Computed values

crystal; space group; case; theory; remark; volume [Å^3/atom]
MgCdAt4; I-4; 3 + 3 superlattice; PBEsol; -; 43.0
ordered GeHf₀.₅Zr₀.₅O₃; Pc, No. 7; (2,2) superlattice; HSE06; -; 14.1
Sr₄CdInSi₂; Pmm2, No. 25; (1,1) superlattice; PBEsol; -; 30.8
CsSbTe₂; R3m, No. 160; -; r²SCAN; -; 39.9
SnPbSb₂O₄Cl₂; Amm2, No. 38; -; MACE-MPA-0 (machine-learned potential); -; 19.6
Al2SbAs; P-6m2; 1 + 1 superlattice; PET-OMAD-S (machine-learned potential); -; 20.5
InBiTeSe; R-3m, No. 166; (2,2) superlattice; PET-OMAD-S+D3(BJ) (machine-learned potential); doubtful: it relaxed to a cell whose proportions differ from the given one's by over 8%; 27.8
Li₂GeSe₃; Cc, No. 9; -; PBEsol; -; 23.5